Hf1 Mg1 O3 [R-3] was studied in TASK, where its calculated minimum direct energy gap equals 6.590 eV. Mg3 Se2 Sn1 Te2 [R3m] (under biaxial strain of -2.4% in the (11-20) plane) was studied in HSE06, where its calculated minimum direct energy gap equals 1.620 eV.